DFT results

diamond cubic silicon, substitutional Se dopant paired with a substitutional Bi dopant, μ$_{tot}$(q = +1) = 0 μB, μ$_{tot}$(q = 0) = 1 μB / DD-r²SCAN (remark: it has rearranged away from the named sites; such values missed their lab check) / relaxation energy in charge state +1, from the equilibrium geometry of charge state 0 0.05 eV / Huang–Rhys factor for lattice relaxation after the charge-state change 0 → +1, evaluated in charge state +1 2.3 / effective harmonic phonon energy of the q = +1 potential energy curve in the +1/0 configuration coordinate diagram 23 meV / relaxation energy in charge state 0, from the equilibrium geometry of charge state +1 0.05 eV / Huang–Rhys factor for lattice relaxation after the charge-state change +1 → 0, evaluated in charge state 0 2.2 / effective harmonic phonon energy of the q = 0 potential energy curve in the +1/0 configuration coordinate diagram 22 meV